We ran DD-PBE0 on HSE06 geometries on the germanium–titanium complex (GeZr–TiZr) in monoclinic ZrO2 (charge +1, spin 1/2, about C1 symmetry, nucleus: Ti with 7 O at 1.84 to 2.44 Å, part of the defect, 2.02 Å from the atom with the most spin) (remark: a lower, rearranged state exists) and found that its Voronoi spin population of the atom is -0.032 electrons. When the boron–germanium complex (BSi–GeSi) in 4H-SiC [P63mc] (4H polytype, charge 0, spin 1/2, on the hexagonal site of Si and the hexagonal site of Si, about C1 symmetry, nucleus: Si with 4 C at 1.86 to 1.89 Å, 1.86 Å from the atom with the most spin, the lower in isotropic coupling's size of 2 such) is calculated with PBEsol on HSE06 geometries, the Voronoi spin population of the atom is 0.008 electrons. We ran PBEsol on HSE06 geometries on silicon-site manganese (MnSi) in sinoite (Si2N2O) (charge -1, spin 2, about C1 symmetry, nucleus: Si with 1 O at 1.64 Å and 3 N at 1.68 to 1.74 Å, 3.16 Å from the atom with the most spin) and found that its Voronoi spin population of the atom is 0.014 electrons. We ran PBEsol on HSE06 geometries on the hafnium–oxygen complex (HfAl–ON) in AlN (charge -1, spin 1/2, about Cs symmetry, nucleus: Hf with 1 O at 2.08 Å and 4 N at 2.09 to 2.84 Å, part of the defect and with the most spin) and found that its Voronoi spin population of the atom is 0.373 electrons. When the carbon–phosphorus complex (CP–PIn) in InP (charge 0, spin 1/2, about Cs symmetry, nucleus: In with 1 C at 2.32 Å and 3 P at 2.58 to 2.61 Å, 5.98 Å from the atom with the most spin) is calculated with r2SCAN on HSE06 geometries, the Voronoi spin population of the atom is 0.025 electrons. When the gallium–yttrium complex (GaHf–YHf) in HfZrO4 [Pc] (polar orthorhombic phase, Hf and Zr in alternate (001) planes, charge -1, spin 1/2, about C1 symmetry, nucleus: Ga with 6 O at 1.95 to 2.10 Å, part of the defect, 1.95 Å from the atom with the most spin) is calculated with HSE06 (remark: a lower, rearranged state exists), the Voronoi spin population of the atom is -0.011 electrons, the integrated s spin density inside the atomic PAW sphere is -0.006 electrons and the p-orbital spin population in the atom's PAW sphere is -0.008 electrons. We ran PBEsol on HSE06 geometries on the indium–indium complex (InSn–InSn) in rutile SnO2 [P42/mnm] (charge +1, spin 3/2, about C1 symmetry, nucleus: Sn with 6 O at 2.01 to 2.16 Å, 5.17 Å from the atom with the most spin) (remark: a lower, rearranged state exists; a state with opposed spins is lower; the ground state is unsure; not a gapped ground state in this method) and found that its Voronoi spin population of the atom is -0.006 electrons. We ran HSE06 on the germanium–vacancy complex (GeC–VC) in diamond (C) (charge +1, spin 1/2, about C2h symmetry, nucleus: Ge with 6 C at 2.02 to 2.04 Å, part of the defect, 2.02 Å from the atom with the most spin) and found that its Voronoi spin population of the atom is -0.014 electrons, its integrated s spin density inside the atomic PAW sphere is -0.018 electrons, its p-orbital spin population in the atom's PAW sphere is -0.046 electrons and its d-projected spin magnetization within the atom's PAW sphere is 0.054 electrons. When the antimony–vacancy complex (SbGe–VGe) in Ge (at the measured lattice, charge -2, spin 1/2, about Cs symmetry, nucleus: Ge with 4 Ge at 2.46 to 2.53 Å, 2.53 Å from the atom with the most spin, mean of 2 alike) is calculated with r2SCAN on HSE06 geometries (remark: probably depends on the cell's size), the Voronoi spin population of the atom is 0.059 electrons. When Ga on Si's site next to interstitial K in α-quartz SiO2 [P3221] (charge +1, spin 1/2, about C1 symmetry, nucleus: Si with 4 O at 1.59 to 1.63 Å, 3.89 Å from the atom with the most spin) is calculated with r2SCAN on HSE06 geometries (remark: HSE06, which gave the structure, may spread the hole too far), the Voronoi spin population of the atom is 0.000 electrons. When the gold–manganese complex (Au_Si–Mn_i) in Si (charge 0, spin 2, about Cs symmetry, nucleus: Au with 4 Si at 2.33 to 2.47 Å and 1 Mn at 2.54 Å, part of the defect, 2.54 Å from the atom with the most spin) is calculated with DD-PBE0 on HSE06 geometries (remark: sensitive to the k-mesh), the Voronoi spin population of the atom is -0.071 electrons. We ran HSE06 on the carbon–vacancy complex (CAs–VAs) in GaAs (charge -1, spin 1/2, about C1 symmetry, nucleus: Ga with 3 As at 2.48 to 2.49 Å, with the most spin) (remark: this charge is never the stable one) and found that its Voronoi spin population of the atom is 0.398 electrons, its integrated s spin density inside the atomic PAW sphere is 0.128 electrons, its p-orbital spin population in the atom's PAW sphere is 0.171 electrons and its d-projected spin magnetization within the atom's PAW sphere is -0.001 electrons. We ran r2SCAN on HSE06 geometries on Hf on La's site next to N on O's site in hexagonal La2O3 [P-3m1] (charge +1, spin 1/2, on the O site with 6 La at a mean 2.73 Å, about C1 symmetry, nucleus: La with 6 O at 2.35 to 2.75 Å and 1 N at 2.82 Å, 2.82 Å from the atom with the most spin) (remark: this charge is never the stable one) and found that its Voronoi spin population of the atom is 0.013 electrons. We ran HSE06 on vanadium (V, which isn't a vacancy) on Si's site in β-Si3N4 [P63/m] (charge 0, spin 1/2, about Cs symmetry, nucleus: Si with 4 N at 1.71 to 1.74 Å, 2.96 Å from the atom with the most spin, mean of 2 alike) and found that its Voronoi spin population of the atom is 0.005 electrons, its integrated s spin density inside the atomic PAW sphere is 0.002 electrons and its p-orbital spin population in the atom's PAW sphere is 0.004 electrons. We ran r2SCAN on HSE06 geometries on the tantalum–nitrogen complex (Ta_Hf–N_i) in m-HfO2 (charge -3, spin 1/2, about C1 symmetry, nucleus: Hf with 7 O at 2.03 to 2.60 Å and 1 N at 2.23 Å, 3.42 Å from the atom with the most spin) and found that its Voronoi spin population of the atom is 0.022 electrons. We ran PBEsol on HSE06 geometries on boron-site manganese (MnB) in BN [F-43m] (charge +2, spin 1, about Td symmetry, nucleus: Mn with 4 N at 1.73 Å, part of the defect and with the most spin) and found that its Voronoi spin population of the atom is 1.837 electrons. When the titanium–zinc complex (TiGa–ZnGa) in beta-Ga2O3 [C2/m] (charge +1, spin 1/2, on the Ga site with 4 O at a mean 1.84 Å and the Ga site with 6 O at a mean 2.00 Å, about C1 symmetry, nucleus: Ga with 4 O at 1.82 to 1.87 Å, 3.24 Å from the atom with the most spin) is calculated with DD-PBE0 on HSE06 geometries, the Voronoi spin population of the atom is -0.003 electrons. We ran DD-PBE0 on HSE06 geometries on gallium-site manganese (MnGa) in GaP (charge 0, spin 2, about C3v symmetry, nucleus: Ga with 4 P at 2.36 to 2.37 Å, 3.86 Å from the atom with the most spin, mean of 3 alike) and found that its Voronoi spin population of the atom is 0.011 electrons. We ran HSE06 on the aluminum–nitrogen complex (AlY–NO) in C-type Y2O3 (charge 0, spin 1/2, on the Y site with 6 O at a mean 2.28 Å, about C1 symmetry, nucleus: Y with 5 O at 2.23 to 2.34 Å and 1 N at 2.46 Å, 2.46 Å from the atom with the most spin) and found that its Voronoi spin population of the atom is -0.004 electrons, its integrated s spin density inside the atomic PAW sphere is -0.001 electrons, its p-orbital spin population in the atom's PAW sphere is -0.004 electrons, its d-projected spin magnetization within the atom's PAW sphere is -0.004 electrons and its atomic f spin population ρ_f (PAW sphere) is 0.001 electrons. When silicon-site cobalt (CoSi) in zinc-blende SiGe (an ordered alloy, charge 0, spin 1/2, about C3v symmetry, nucleus: Si with 4 Ge at 2.39 to 2.40 Å, 7.84 Å from the atom with the most spin, mean of 3 alike) is calculated with DD-PBE0 on HSE06 geometries (remark: may be spin-contaminated), the Voronoi spin population of the atom is 0.005 electrons. We ran HSE06 on Mn on Ga's site next to S on N's site in wurtzite GaN [P63mc] (charge 0, spin 5/2, about Cs symmetry, nucleus: Mn with 3 N at 2.02 to 2.03 Å and 1 S at 2.33 Å, part of the defect and with the most spin) and found that its Voronoi spin population of the atom is 4.511 electrons, its integrated s spin density inside the atomic PAW sphere is 0.037 electrons, its p-orbital spin population in the atom's PAW sphere is 0.074 electrons and its d-projected spin magnetization within the atom's PAW sphere is 4.230 electrons. We ran r2SCAN on HSE06 geometries on hafnium-site vanadium in zircon-type HfSiO4 (charge -2, spin 3/2, about C2v symmetry, nucleus: Si with 4 O at 1.60 to 1.64 Å, 3.49 Å from the atom with the most spin, mean of 2 alike) and found that its Voronoi spin population of the atom is 0.003 electrons. We ran r2SCAN on HSE06 geometries on Os on Ga's site in InGaZnO4 [P2/m] (Ga and Zn ordered in rows, charge 0, spin 3/2, about Cs symmetry, nucleus: Zn with 4 O at 1.96 to 2.01 Å, 3.54 Å from the atom with the most spin, mean of 2 alike) and found that its Voronoi spin population of the atom is 0.010 electrons.